First-principles data

With ωB97M-V/SMD//B3LYP-D4, we obtain for the aqueous cleavage of the Si-O bond of SiF3-OHf(OH)3 (a cluster model of a silicate of Hf) by HF2⁻ (3 further explicit waters, etchant at 1 mol/L, an alternative to the lowest path found, associative path) (remark: this method missed its lab check; the metal has fewer neighbors than in many solids, so may react far more easily than its film; the metal may hold too few waters; forms with a further bridge, which can be much lower, were left out) a Gibbs energy barrier at 25 °C (largest rise from the reactants or any minimum reached first) of 59.3 kJ/mol.
With optB86b-vdW on r2SCAN geometries, we obtain for Hf migration by the vacancy mechanism in NbC in Fm-3m (on Nb's site, paired with a vacancy of Nb) (remark: the same calculation in r2SCAN missed its lab check) an activation energy of diffusion at a fixed vacancy concentration of 5.30 eV.